Simulation summary

K2TcBr5Cl in I4mm by r²SCAN+rVV10 => density of states effective mass for electrons 2.7 m_e, effective density of states in the conduction band at 300 K 1.1e+20 per cm³, ΔE to next CB (same spin) 0.11 eV, hole effective mass mh* 2.1 m_e, mh* (DOS) 4.2 m_e, effective density of states for holes at T = 300 K 2.2e+20 per cm³